Simulation summary

CH3CHC(O)CCHCHC adsorbed on the Ir(111) surface by rev-vdW-DF2 => shortest bond from adsorbate C to surface Ir 1.98 Å, shortest bond from adsorbate O to surface Ir 2.11 Å, longest C-C bond length within the adsorbate 1.51 Å, C-O bond length within the adsorbate 1.31 Å